Within r²SCAN, a Zn atom (bonded to 4 O at 1.96 to 2.02 Å) in amorphous 3:1:2 indium-gallium-zinc oxide (defect-free, quenched sample 1) (remark: such values missed their lab check; a learned potential made the glass) is found to have a quadrupole coupling C_Q of ⁶⁷Zn of -7.7 MHz and a field-gradient asymmetry η of 0.59.
A Zn atom (bonded to 4 O at 1.97 to 1.98 Å) in amorphous indium-zinc oxide (1:3 In:Zn) (defect-free, quenched sample 1) was studied in LAK on r2SCAN geometries (remark: such values missed their lab check; a learned potential made the glass), where its quadrupole coupling C_Q of ⁶⁷Zn equals 18.3 MHz.
Within HSE06 on r2SCAN geometries, a Zn atom (bonded to 4 O; 2.49 Å from the defect) at interstitial H (charge +1; as a hydroxyl; nearest metals Zn at 2.5 Å, Zn at 2.5 Å, In at 2.8 Å, In at 2.9 Å and In at 3.1 Å) in amorphous In-Zn oxide (In:Zn = 1:1) (remark: such values missed their lab check; a learned potential made the glass) is found to have a quadrupole coupling C_Q of ⁶⁷Zn of 20.4 MHz.
Within LAK on r2SCAN geometries, a Zn atom (bonded to 5 O at 1.96 to 2.23 Å) in amorphous 2:2:1 indium-gallium-zinc oxide (defect-free, quenched sample 3) (remark: such values missed their lab check; a learned potential made the glass) is found to have a quadrupole coupling C_Q of ⁶⁷Zn of -14.0 MHz.